Simulation summary

According to DFT-LDA, Cu$_2$CrS$_4$ (I-42m) (2 GPa) has a lowest zone-center optical phonon frequency (negative if imaginary) of 91.44 cm^-1.